First-principles data

We ran r2SCAN on iridium replacing titanium in tetragonal strontium titanate (charge -1, atom: Ti with 6 O at 1.88 to 1.98 Å, 3.9 Å from the defect) and found that its ground-state Bader charge of Ti is 2.27 e and its Δq_Bader(Ti) relative to the pristine bulk is -0.02 e. When a surface Ti atom (bonded to 5 O, and to F of the adsorbate; 2.2 Å below the adsorbate-free surface's top heavy atom) beside reacted F2 (split into 2 × F (on Ti)) on chlorinated rutile TiO2(110), with 2.6 terminal Cl and 2.6 bridging Cl per nm² (coverage 0.87 × 10¹⁴ cm⁻²) is calculated with r2SCAN on r2SCAN+rVV10 geometries (remark: other products may be lower; less sure, as electrons probably drifted into a level that the hole pulls down), the net Bader charge of the core-ionized titanium atom, core-hole charge included is 2.16 e. When a Ti atom (in C6H18N3Ti; bonded to 3 N, and to P of the surface) of the adsorbed product of the step Ti(NMe2)4 → Ti(NMe2)3* + NMe2* on clean (110) surface of InP (coverage 0.68 × 10¹⁴ cm⁻²) is calculated with r2SCAN on r2SCAN+rVV10 geometries (remark: the product may have lower forms; less sure, as electrons probably drifted into a level that the hole pulls down), the net Bader charge of the core-ionized titanium atom, core-hole charge included is 1.57 e and the adsorbate's uptake of Bader electrons in response to core ionisation (overstates the charge transfer) is 0.63. When interstitial titanium (Ti_i) diffusion in WC (tungsten carbide) (P-6m2) is calculated with r2SCAN, the Bader charge on Ti at the saddle point is 0.91 e, the magnetic moment of Ti at the transition state is 0 μ_B, the transition-state relaxation volume is 16.1 Å³, the shortest Ti–C separation in the transition-state geometry is 2.15 Å and the shortest Ti–W separation in the transition-state geometry is 2.18 Å. We ran r2SCAN on r2SCAN+rVV10 geometries on a Ti atom (in C9H21O3Ti; bonded to 3 O, and to 2 O of the surface) of reacted Ti(OiPr)4 (split into C9H21O3Ti (on O and Zr) and C3H7O (on Zr)) on bare (-111) surface of monoclinic ZrO2 (coverage 0.56 × 10¹⁴ cm⁻²) (remark: other products may be lower) and found that its Bader charge on Ti in the ground state is 2.24 e. When a surface Ti atom (bonded to H and 8 Si, and to C of the adsorbate; level with the adsorbate-free surface's top heavy atom; one of 2 alike) beside intact adsorbed Ta(NMe2)5 on bare C54-phase TiSi2(001) (coverage 0.64 × 10¹⁴ cm⁻²) is calculated with r2SCAN on r2SCAN+rVV10 geometries (remark: the thin slab distorts; the surface is metastable, as it has a lower form; at best metastable, as a reacted form is lower), the Bader charge on Ti in the ground state is 1.24 e and the net Bader charge of the core-ionized titanium atom, core-hole charge included is 0.84 e. When TiB2 (P6/mmm) (AlB2-type structure) is calculated with r2SCAN, the Bader charge of Ti on the site beside 12 B is 1.51 e and the Bader charge of B at the site neighbouring 3 B is -0.75 e. When a surface Ti atom (bonded to 9 Ti, and to F, O and 2 C of the adsorbate; 0.1 Å above the adsorbate-free surface's top heavy atom) beside reacted hexafluoroacetylacetone (enol) (split into C5HF4O2 (on Ti), 2 × F (on Ti) and H (on Ti)) on adsorbate-free Ti(0001) (coverage 0.84 × 10¹⁴ cm⁻²) is calculated with r2SCAN on r2SCAN+rVV10 geometries (remark: other products may be lower), the Bader charge on Ti in the ground state is 0.65 e and the net Bader charge of the core-ionized titanium atom, core-hole charge included is -0.07 e. We ran r2SCAN on Ti on W's site in amorphous Ru46W28N26 (mean over sites) (remark: a learned potential made the glass) and found that its atoms-in-molecules (AIM) charge on Ti is 1.67 e, its Ti Bader volume is 8.8 Å³, its magnetic moment of Ti is 0 μ_B and its shortest Ti–X distance (X = any atom) is 1.98 Å. When a surface Ti atom (bonded to 5 N, and to Cl of the adsorbate; 0.1 Å above the adsorbate-free surface's top heavy atom; one of 2 alike) beside the adsorbed product of the step TiCl3* → TiCl2* + Cl* (earlier: TiCl4 dissociates at its bond to Cl) on bare TiN(100) (coverage 0.86 per nm²) is calculated with r2SCAN on r2SCAN+rVV10 geometries (remark: the product may have lower forms), the Bader charge on Ti in the ground state is 1.94 e and the net Bader charge of the core-ionized titanium atom, core-hole charge included is 1.56 e. When Sc on Hf's site next to Ti on Hf's site in HfZrO4 (Pc) (polar orthorhombic phase, Hf and Zr in alternate (001) planes, charge -1, atom: Ti with 7 O at 1.83 to 2.44 Å, part of the defect) is calculated with r2SCAN, the ground-state Bader charge of Ti is 2.31 e. We ran r2SCAN on r2SCAN+rVV10 geometries on a Ti atom (bonded to 4 N, and to F of the surface) of intact adsorbed Ti(NMe2)4 on (2×1)-reconstructed Si(100) surface with each dimer atom capped by one F (coverage 0.85 × 10¹⁴ cm⁻²) (remark: partly dissociated, with a bond stretched by over 18%; at best metastable, as a reacted form is lower) and found that its Bader charge on Ti in the ground state is 2.03 e, its net Bader charge of the core-ionized titanium atom, core-hole charge included is 1.76 e and its adsorbate's uptake of Bader electrons in response to core ionisation (overstates the charge transfer) is 0.18. When an interstitial Ti atom in porous organosilicate glass (SiCOH) with two methyls per three Si atoms (q = +1, mean over supercells) is calculated with r2SCAN (remark: the glass is a bond-switching model; an electronic state is unsure), the q_Bader(Ti) at the migration saddle is 1.10 e, the total spin magnetic moment at the top of the migration barrier is 2.3 μ_B, the nearest-neighbour distance of Ti at the migration saddle point is 1.98 Å and the distortion energy of the amorphous matrix at the saddle point for migration is 1.32 eV.